{"compound": "intermetallic CsKAuBi", "space_group": "Ama2, no. 40", "method": "LDA", "ΔH_mix relative to Cs2AuBi (Cmcm) and K2AuBi (Cmcm) [meV/atom]": 18.33}